Compound	Symmetry	Method	Result
orthorhombic EuMgSi	Pnma, no. 62	DFT-r2SCAN	states at the Fermi level 0.43 per eV per atom
C17H14O3	Cmc21	r2SCAN+rVV10 shifted to the HSE06 gap	refractive index at 589 nm (along a) 2.14; refractive index at 589 nm (along b) 1.95; refractive index at 589 nm (along c) 1.61
orthorhombic V2Cr4Si5	Ibam, no. 72	DFT-r2SCAN	site moments (V) 0.72 μB
orthorhombic MgAgAl	Imma, no. 74	DFT-r2SCAN	field gradient Vzz (Mg) -0.31 ×10²¹ V/m²; field gradient's asymmetry (Mg) 0.69; quadrupole coupling size (Mg) 1.48 MHz; highest NQR line (Mg) 0.413 MHz; field gradient Vzz (Ag) -3.51 ×10²¹ V/m²; field gradient's asymmetry (Ag) 0.14
tetragonal ScIn(PO4)2	I-4m2, no. 119	DFT-r2SCAN	distance to the next valence band 0.16 eV
trigonal CaGa2Si2	P-3m1, no. 164	DFT-r2SCAN	width of hyperbolic range 0.09 eV; mean interband ε2 from 800 to 2500 nm 5.0
AgCuAlF6	P-31c	DFT-HSE06	sizes of the largest moments within atomic spheres (Cu) 0.83 μB
rhombohedral K2HfTe3O12	R-3m, no. 166	DFT-r2SCAN	mean Bader charge (K) 0.92 e; mean Bader charge (Hf) 2.77 e; mean Bader charge (Te) 3.52 e; mean Bader charge (O) -1.27 e